Q: What does MACE-MPA-0 (machine-learned potential) give for Ba10InGa (space group I4/mmm)?
A: The volume per atom is 53.9 Å³ per atom.

Q: What does PBEsol give for SrGa3Al (space group I4mm)?
A: The volume per atom is 20.8 Å³ per atom.

Task: estimate the r²SCAN+D3(BJ) result for orthorhombic LaPt$_{2}$ZnAg (space group #22).
Answer: volume per atom 19.8 Å³ per atom

Q: What does r²SCAN+SOC give for hexagonal Pt$_{2}$Zn$_{4}$AlSi (space group #187)?
A: The volume per atom is 15.2 Å³ per atom.